First-principles data

When N_O-F complex near the a-Al2O3/a-InGaZnO4 interface (in the amorphous InGaZnO4, 6.5 Å away from interface 1) is calculated with HSE (remark: one site in one model; includes a wider rearrangement of the stack; its depth differs with its charge; an unsure charge correction; not checked against measurements), the fluorine binding energy (positive when bound, relative to the free atom) for a charge-conserving reaction at q = +4 is 4.31 eV.
We ran r²SCAN on O vacancy with added F near the amorphous Al2O3/amorphous SiO2 interface (in the amorphous Al2O3, 5.2 Å away from interface 1) (remark: one site in one model; a nearby site is lower; a lower state of another sort isn't counted; includes a wider rearrangement of the stack; a lower structure may be missing; not checked against measurements) and found that its E_bind of F (isolated-atom reference, positive = stable against loss of the atom), E_F at the amorphous Al2O3 VBM is 4.05 eV and its E_bind of F (isolated-atom reference, positive = stable against loss of the atom), E_F at mid-gap of amorphous Al2O3 is 6.24 eV.
When the oxygen-vacancy–fluorine complex near the interface of m-HfO2(001) grown on a-SiO2 (in the amorphous SiO2, 6.2 Å away from interface 1) is calculated with HSE (remark: one site in one model; not checked against measurements), the fluorine binding energy (positive when bound, relative to the free atom) for a charge-conserving reaction at q = +1 is 6.78 eV, the fluorine binding energy (positive when bound, relative to the free atom) for a charge-conserving reaction at q = 0 is 3.32 eV and the binding energy (positive if bound) relative to a free F atom (Fermi level at the CBM of monoclinic HfO2) is 4.72 eV.
We ran r²SCAN on an extra F atom at the dangling bond of a C atom bound to three Si atoms near the interface in model 3 of SiO2 on the (0001) and (000-1) faces of 4H-SiC (0.9 Å deep in 4H-SiC, interface 2, C-face (000-1) 4H-SiC/SiO2) (remark: one site in one model; the site was built around H, so may be tight; a lower structure may be missing; not checked against measurements) and found that its fluorine binding energy (positive when bound, relative to the free atom) for a charge-conserving reaction at q = 0 is 3.65 eV, its E_bind relative to an isolated F atom (Fermi energy at the 4H-SiC VBM, positive for exothermic binding) is 3.65 eV, its binding energy relative to an isolated F atom with the Fermi level at midgap of 4H-SiC (positive = bound) is 3.65 eV and its energy gain on capture of a neutral F atom from vacuum (Fermi level at the 4H-SiC conduction-band minimum, positive if exothermic) is 2.45 eV.